Computed values

| compound | symmetry | method | remark | highest optical phonon frequency at Γ [cm^-1] |
|---|---|---|---|---|
| Cu<sub>2</sub>SiO<sub>4</sub> | I-42d, #122 | PET-OMat-S (machine-learned potential) | without LO-TO splitting | 856 |
| SnCuCa<sub>2</sub>N | P4/mmm, #123 | DFT-PBEsol | without LO-TO splitting | 693 |